We ran rev-vdW-DF2 on BH2 adsorbed on F-precovered Mo(110) with 7.1 F atoms per nm² (slab cell with a surface area of 1.12 nm²) (remark: the layer rearranges into a higher form than its reference, and a lower one may exist) and found that its d_min(B–Mo), adsorbate B to surface Mo is 2.15 Å, its d_min(H–Mo), adsorbate H to surface Mo is 2.08 Å and its longest B–H bond in the adsorbed species is 1.25 Å.